Task: estimate the DFT (PBEsol) result for Co₄NiCu₅ (Cm, #8) (+2.4% biaxial strain in the (100) plane).
Answer: density of states within about 0.2 eV of the Fermi level 1.031 states/eV per atom, spin polarisation near the Fermi level -62.22 %, largest spin moment on one atom 1.621 μB, energy relative to the unstrained cell 11.31 meV/atom and mean in-plane stress, positive in tension 6.746 GPa

Q: What does AM05 give for Sr₃Cd₂Sn₂ (Immm, #71)?
A: The density of states within about 0.2 eV of the Fermi level is 0.507 states/eV per atom.

Q: What does HSE06 hybrid DFT give for NbB₂ (niobium diboride) (R3̄m, #166)?
A: The density of states within about 0.2 eV of the Fermi level is 0.101 states/eV per atom.

Q: What does DFT-LDA give for Na₃BiSe₄ (Cmmm, #65)?
A: The density of states within about 0.2 eV of the Fermi level is 0.428 states/eV per atom.

Task: estimate the DFT (PBEsol) result for CoNiCuAl₂ (P3m1, #156) (at 3 GPa).
Answer: density of states within about 0.2 eV of the Fermi level 0.559 states/eV per atom

Task: estimate the r2SCAN meta-GGA result for TiTaCo₃Ag (R3m, #160).
Answer: density of states within about 0.2 eV of the Fermi level 0.869 states/eV per atom, spin polarisation near the Fermi level 21.06 % and largest spin moment on one atom 1.757 μB

Q: What does WC give for URe₂ (Fd3̄m, #227)?
A: The density of states within about 0.2 eV of the Fermi level is 2.128 states/eV per atom, the spin polarisation near the Fermi level is 26.85 % and the largest spin moment on one atom is 0.633 μB.

Task: estimate the TASK result for ZrPtSi (P63mc).
Answer: density of states within about 0.2 eV of the Fermi level 0.202 states/eV per atom

Task: estimate the r2SCAN meta-GGA result for Fe₄Rh₅Zn (P4/mmm, #123).
Answer: density of states within about 0.2 eV of the Fermi level 0.485 states/eV per atom, spin polarisation near the Fermi level -68.26 % and largest spin moment on one atom 3.402 μB

Q: What does r2SCAN meta-GGA give for Ti₂Rh (I4/mmm, #139) (+3% uniaxial strain along [001], other dimensions held)?
A: The density of states within about 0.2 eV of the Fermi level is 0.442 states/eV per atom, the mean Fermi velocity is 4.305 10⁵ m/s, the energy relative to the unstrained cell is 9.935 meV/atom and the uniaxial stress, positive in tension is 6.728 GPa.

Q: What does DFT-LDA give for Mn₂Pt₂PdNi (P4mm, #99) (remark: doubtful: it relaxed to a cell whose proportions differ from the given one's by over 8%)?
A: The density of states within about 0.2 eV of the Fermi level is 1.450 states/eV per atom, the spin polarisation near the Fermi level is 36.44 % and the largest spin moment on one atom is 2.195 μB.

Task: estimate the mBEEF result for D0a TaNi₃.
Answer: density of states within about 0.2 eV of the Fermi level 0.597 states/eV per atom